Simulation summary

- diamond cubic Si, N at a substitutional site, charge-state-specific ground-state geometry: HSE06 elastic dipole P at charge +1, Fermi level at the valence band maximum, with P_ij = P δ_ij (positive for expansion of the host) -16.2 eV
- cubic diamond (C), Si at a substitutional site, charge-state-specific ground-state geometry: r2SCAN triply degenerate eigenvalue of the elastic dipole tensor (q = 0, > 0 for dilatation of the crystal) 25.4 eV
- B2 NiAl (Pm-3m), Si on Al's site: PBEsol (remark: not checked against measurements) diagonal component of the isotropic elastic dipole tensor, P_11 = P_22 = P_33 (positive for lattice expansion) -2.2 eV